Al5Co2NiRu2 in R-3m, (11-20) slab, slab thickness = 6.1 Å by HSE12s -> vacuum work function 4.73 eV
Ir2Ta in I4_1/amd, (001) slab, slab thickness = 12.0 Å by HSE06 -> vacuum work function 5.04 eV
Hf5InRu4 in P4/mmm, (110) slab, slab thickness = 6.7 Å by PBEsol -> vacuum work function 4.38 eV
AsCoV in Pnma, (001) slab, slab thickness = 10.3 Å by LDA -> vacuum work function 4.23 eV
Pt2Zn4AlSi in P-6m2, (11-20) surface, 10.4 Å film by HSE06 -> vacuum work function 4.74 eV
Hf2Co2Zn in Immm, (100) surface, 8.0 Å film by mBEEF -> vacuum work function 4.36 eV
Hf2TiMoN2 in Amm2, (010) surface, 14.9 Å film by HISS -> vacuum work function 3.73 eV
TaRh3, (0001) film, about 11 Å thick, with Cu for the outermost Rh by HSE12s -> vacuum work function 4.41 eV
Al6CoGe2 in P-62m, (10-10) slab, slab thickness = 5.7 Å by r²SCAN (remark: doubtful) -> vacuum work function 4.35 eV
CuMgNiSc in F-43m, (110) slab, slab thickness = 4.4 Å by PBEsol -> vacuum work function 3.41 eV
Ge4Ti6Zr in R-3m, (0001) slab, slab thickness = 14.0 Å by WC -> vacuum work function 4.45 eV
Mg4RhNi in I422, (100) surface, 6.2 Å film by PBEsol -> vacuum work function 3.47 eV